low quartz (SiO<sub>2</sub>), O-site S adjacent to Si-site Zr, net spin 1 μB at charge +1 and 0 μB at charge 0 / HSE06 (remark: it has rearranged away from the named sites; one vibration describes it poorly; such values missed their lab check) / mean number of phonons emitted (Huang–Rhys factor) on relaxing in charge state +1 from the charge 0 geometry 60 / ħω_eff, charge state q = +1, along the +1/0 configuration coordinate 20 meV / mean number of phonons emitted (Huang–Rhys factor) on relaxing in charge state 0 from the charge +1 geometry 68 / ħω_eff, charge state q = 0, along the +1/0 configuration coordinate 18 meV / photoluminescence linewidth at 0 K for recombination of a conduction-band electron with the defect in charge state +1 0.52 eV / emission FWHM at 0 K for hole capture in charge state 0 0.51 eV